At the PBEsol level, Ga2Al3N5 (R3m, No. 160) (at 6 GPa) shows a min. optical phonon freq. at Γ (imag. as negative) of 93.37 cm^-1, a mean phonon thermal conductivity κph at a temperature of 300 K of 139.2 W/(m·K), a lattice thermal conductivity κ⊥ (normal to c) at 300 K of 169.5 W/(m·K) and an isotopically pure lattice thermal conductivity κ_pure at 300 K, averaged over x, y and z of 149.6 W/(m·K).
At the PBEsol level, Pd2Si (R-3m) shows an incompressibility of 178 GPa.
At the PBEsol level, VNiSi (P63/mmc) shows a theoretical VBM–CBM gap of 0.00 eV.
According to PET-OMat-S (machine-learned potential), Ni2Cu2Al (I4/mmm) (+1% biaxial strain in the (001) plane) has a min. optical phonon freq. at Γ (imag. as negative) of 155.6 cm^-1.
According to r2SCAN, Ti2Nb4NiRu5 (I4/mmm, No. 139) has a volume of 15.1 Å^3/atom.
At the PBEsol level, Ti2O (Cmcm) shows an electron-phonon coupling constant λ of 0.326 and an electron MFP at 300 K of 5.792 nm.
At the PBEsol level, Ti3TaNb2W3Al3 (Imm2, No. 44) shows a min. optical phonon freq. at Γ (imag. as negative) of 81.77 cm^-1.
According to PBEsol, Si4GeSn3 (Cm, No. 8) (-1% uniaxial strain along [100]) (remark: without LO-TO splitting) has a highest optical phonon frequency at Γ of 418 cm^-1.
According to optB88-vdW, MgScZr (P4/nmm, No. 129) has a volume of 23.0 Å^3/atom.
According to HSE06, LuInN2 (I4_1/amd, No. 141) has a theoretical VBM–CBM gap of 2.15 eV.
According to r2SCAN, dicopper antimonide (P6_3/mmc, No. 194) has a ΔHf of 0.19 eV/atom. In the lab, Cu2Sb (P4/nmm) shows a formation enthalpy of -12.6 kJ/mol, or -0.0435 eV/atom (298 K).
According to r²SCAN+SOC, Rb2SeBr4 (I4/mmm, No. 139) has a volume of 38.5 Å^3/atom.
According to mTASK, Ga4AlP5 (I-4, No. 82) (on the lattice of Ga4AlAs5) has a theoretical VBM–CBM gap of 2.62 eV.
At the vdW-DF2 level, Sn3Pb3Si4Ge2 (Cm) shows a density of electronic states g(E) within roughly 0.4 eV on either side of the Fermi level of 0.089 states/eV per atom.
According to SOGGA11, AlInN2 (P-4m2, No. 115) (+2% uniaxial strain along [100]) (remark: doubtful) has a static relative permittivity of 11.0.
According to r2SCAN, KNaPb2Br6 (R3) (+2.4% uniaxial strain along [1-100], other dimensions held) has a min. optical phonon freq. at Γ (imag. as negative) of 40.07 cm^-1, an average ε∞ of 3.759 and a polarization-averaged long-wavelength refractive index of 1.939.
According to LAK, NaLi2O9 (Imm2) (remark: doubtful: it includes the strain energy of another functional's geometry) has a ΔHf of -0.67 eV/atom.
At the r2SCAN level, Ru2GeSi (Fm-3m) shows a unit-cell edge length a of 5.930 angstrom, a mass density of 9.646 g/cm^3 and a mean NN distance of 2.568 angstrom.
According to HSE06, Ga3PAsSb (Cm) has a theoretical minimum direct energy gap of 1.181 eV.
At the HSE06 level, YPt3P (P4mm) shows a min. optical phonon freq. at Γ (imag. as negative) of 76.48 cm^-1.
According to HSE06, B7P3As2Sb2 (R3m, No. 160) has a theoretical minimum direct energy gap of 2.115 eV.
According to TM, KInF2Cl2 (P4/mmm, No. 123) has a conduction-band effective mass of 0.39 m_0.
According to PBEsol+DMFT, Ca3LaFe4C4 (I4mm) has a largest paramagnetic-state d-shell local moment at long times of 0.186 μ_B, a largest instantaneous d-shell magnetic moment of 1.698 μ_B and a ratio of the quasiparticle effective mass to the band mass of 1.174.
According to HSE06, HgBe3STe3 (Amm2, No. 38) has a conduction-band effective mass of 0.16 m_0.
According to LDA, CaMg5P4 (P-3m1, No. 164) (+2.4% biaxial strain in the (0001) plane) has an average ε∞ of 8.908, a polarization-averaged long-wavelength refractive index of 2.985 and a birefringence Δn (ne − no) of 0.074.
At the LDA level, B4PAsSb2 (R3m, No. 160) (-0.5% uniaxial strain along [11-20]) shows a volume of 14.9 Å^3/atom.
At the LDA level, SnSi6C (Pm) (remark: doubtful: it includes the strain energy of another functional's geometry) shows a ΔHf of 0.24 eV/atom.
At the PBEsol level, Zn2Sb2O7 (C2/m, No. 12) shows an incompressibility of 75 GPa.
At the PBEsol level, ScY3Ag2 (P4/mmm, No. 123) (on the lattice of LaY3Ag2) shows a density of electronic states g(E) within roughly 0.2 eV on either side of the Fermi level of 1.158 states/eV per atom, a ħω_p (directional average) of 3.247 eV, a basal-plane Drude plasma energy ħω_p of 3.793 eV, a product of resistivity and electron mean free path, averaged over directions of 15.51 10⁻¹⁶ Ω m², a basal-plane resistivity scaling figure of merit (ρ0λ) of 11.52 10⁻¹⁶ Ω m² and a ρ0λ along c of 50.59 10⁻¹⁶ Ω m².
At the HSE06 level, CsRbMg2Bi2 (P4mm, No. 99) shows a theoretical minimum direct energy gap of 0.969 eV and a directionally averaged hole effective mass (harmonic mean) of 0.404 m_0.
According to r2SCAN, CsLuScF7 (Amm2, No. 38) has a volume of 15.9 Å^3/atom.
At the HSE06 level, CuYIn (P63/mmc) shows a density of electronic states g(E) within roughly 0.2 eV on either side of the Fermi level of 0.429 states/eV per atom, a Hill-averaged shear modulus GH of 43.35 GPa, a VRH Young's modulus of 108.1 GPa, a νH of 0.247, a polycrystalline longitudinal sound velocity of 4.368 km s⁻¹ and a polycrystalline transverse sound velocity of 2.531 km s⁻¹.